DFT results

r²SCAN run on NbP (P63/mmc) (remark: doubtful: it includes the strain energy of another functional's geometry) finished: structural energy difference relative to the I41md form = 72.57 meV atom⁻¹